* O vacancy near the interface of amorphous HfO2 on monolayer WSe2, site in the amorphous HfO2 film, 6.3 Å off interface 2, CN = 3 (Hf): HISS (remark: one site in one model; a metastable level in HSE06; the glass itself may hold the carrier; the same calculation in HSE06 missed its lab check) (+1/0) charge transition level above the VBM of monolayer WSe2 1.41 eV